Computed values

| crystal | symmetry | method | remark | result |
|---|---|---|---|---|
| ZnBeTe2 | P-4m2 | HSEsol | without LO-TO splitting | highest-frequency Γ mode without LO–TO splitting 482 cm^-1 |
| tetragonal TlYTe4 | P4/nbm | HSE06 | - | lattice thermal conductivity along the a axis at 300 K from the Boltzmann transport equation with HSE06 0.76 W m⁻¹ K⁻¹; lattice contribution to the thermal conductivity along b at 300 K (Boltzmann transport, HSE06 hybrid functional) 0.76 W m⁻¹ K⁻¹; κL along c at 300 K (HSE06, phonon BTE) 0.22 W m⁻¹ K⁻¹; thermal-conductivity-weighted median phonon mean free path at 300 K from HSE06 BTE calculations 5.8 nm; mean lattice contribution to the thermal conductivity at 300 K with all elements monoisotopic (Boltzmann equation, HSE06) 0.59 W m⁻¹ K⁻¹; 4ph share of the total scattering rate of heat-carrying phonons at 300 K (HSE06 phonon BTE) 17.2 % |